DFT results

monoclinic KMnS₂ (No. 15) was studied in revPBE (remark: doubtful: the gap is so narrow that the bands may be inverted), where its hole mass (harmonic mean over directions) equals 1.524 m_e.